First-principles data

Crystal & Symmetry & Case & Method & Remark & Result \\
\hline
potassium metatitanate (K2TiO3) & Cmcm, No. 63 & Cl(O), Wyckoff 4c, x = 0, y = 0.84, z = 0.25 & r2SCAN with HSE06 band edges & - & transition level above valence band (+1/0) 3.79 eV; transition level below conduction band (+1/0) 1.40 eV; transition level above valence band (0/-1) 5.11 eV; transition level below conduction band (0/-1) 0.08 eV \\
germanium ditelluride (GeTe2) & I-42d, No. 122 & (001) slab, terminated by 2 Te, with Ge beneath, from the bulk band edges & r2SCAN+rVV10 & - & ionization potential 5.14 eV \\
cubic antiperovskite Na3OCl & - & O(Cl), at the defect's most favorable μ limit & r2SCAN with HSE06 band edges & - & formation energy with Fermi level at valence band top (charge 0) 1.22 eV; formation energy with Fermi level at valence band top (charge -1) 2.62 eV \\
Zn2TiO4 & P4322 & Li on Zn's site, site 4a at 0 0.24 0, in the growth that favours it most & r2SCAN with HSE06 band edges & further charges may be stable & formation energy with Fermi level in mid gap 0.08 eV \\